First-principles data

crystal  system  method  remark  result
amorphous InGaZnO_x (In/Ga/Zn molar ratio 10/1/1)  Ga atom (neighbours O at 1.87, 1.91 and 1.93 Å; H at 1.55 Å; nearest metal In at 3.04 Å; 1.55 Å from the defect) at an O vacancy holding one H (charge -1; as H on metal; the missing O was bonded to 2 In and 1 Ga; nearest metals In at 1.6 Å, In at 2.1 Å, Ga at 2.4 Å, Zn at 3.6 Å and In at 3.9 Å)  HSE06 on r2SCAN geometries  such values missed their lab check; a learned potential made the glass; it may ionize in a larger cell; metals trap two of the electrons, and in HSE06 such forms are almost never as stable as charge +1  NQCC C_Q for Ga-71 41.8 MHz; EFG asymmetry parameter η 0.56
Ge dangling bond (backed by two Si and one Ge) with added SH near the interface of SiO2 on relaxed Si0.25Ge0.75(001)  in the Si0.25Ge0.75, 1.4 Å away from interface 1  r2SCAN meta-GGA  one site in one model; its depth differs with its charge; this method missed its lab check  S-H bond length, charge state 0 1.343 Å; harmonic S-H stretching-mode wavenumber (q = 0) 2675 cm⁻¹; S-H stretching-mode wavenumber including anharmonicity, charge state 0 2581 cm⁻¹; harmonic ν(S-D) at q = 0 1921 cm⁻¹; anharmonic S-D stretching frequency, charge state 0 1872 cm⁻¹
c-boron nitride  substitutional carbon on the boron site (CB), total spin moment of 1 μB in the 0 charge state and 0 μB in the -1 charge state  HISS + one-dimensional multiphonon theory with HSE06 coupling  one charge is never the lowest (negative U); from an extrapolated curve; other routes probably dominate; such values missed their lab check badly, and real capture can be far faster  hole-capture cross section of the -1 charge state at 300 K, direct multiphonon process 1.9e-17 cm²
ZnF2(110)  ligand transfer F* + NbCl5 → Cl* + NbFCl4, which hands Cl to a top Zn atom (originally bonded to 5 F), surface area of 1.65 nm² per cell  r2SCAN+rVV10  the product has a lower form  d(Cl–Zn) of the new bond in the product 2.33 Å
loss of SiH3 from adsorbed Si3H8, giving SiH3SiH2* and SiH3*, on Si-terminated Mo3Si(110) already carrying 3.7 PF3 per nm²  in-plane cell area 1.35 nm²  RPBE//rev-vdW-DF2  the layer rearranges into a higher form than its reference, and a lower one may exist  reverse E_a relative to isolated adsorbed products 1.84 eV; transition-state energy relative to the gas-phase reactant 1.76 eV; change in transition-state energy from the clean surface, with both energies relative to the gas 2.31 eV
amorphous gallium-zinc oxide (2:1 Ga:Zn)  O atom (bonded to 3 Ga; 2.51 Å from the defect) at interstitial H (charge -1; as a hydroxyl; nearest metals Ga at 2.5 Å, Ga at 2.7 Å, Ga at 3.1 Å, Ga at 3.3 Å and Ga at 3.3 Å)  LAK on r2SCAN geometries  such values missed their lab check; a learned potential made the glass; metals trap two of the electrons; includes a lasting rearrangement of the glass  C_Q (e²qQ/h) of ¹⁷O 4.29 MHz
clean (0001) face of α-phase Al2O3  band of the antisymmetric Al-O stretch of O bonded to three Al and Hf (mixed with the Al-O stretch of O bonded to three Al and Hf; Hf-O stretch of O bonded to three Al and Hf; the lower in wavenumber of 2 such; one mode per cell) at the reacting site before the step HfCl3* → HfCl2* + Cl* (earlier: HfCl4 dissociates at its bond to Cl), in-plane cell area of 1.4 nm²  rev-vdW-DF2  such values missed their lab check in r2SCAN+rVV10; other bonds also changed, which the equation doesn't show  ν̃_harm 741 cm⁻¹
wurtzite GaN with Ca on 8.33% of the cation sites and Ti on 8.33% of the cation sites  (0001) film at +2% biaxial strain, one quasi-random Ga40Ca4Ti4N48 cell, lowest unconstrained path found for polarization reversal in 48 formula units  DFT-LDA  not checked against measurements  barrier height for polarization switching 83.2 meV per formula unit